We ran rev-vdW-DF2 on V_La^0 in La2PdZn4Ga3 (P-4m2) (relative to the pure elements, supercell of 30 atoms) (remark: doubtful: it includes the strain energy of another functional's geometry) and found that its formation energy E_f is 3.95 eV.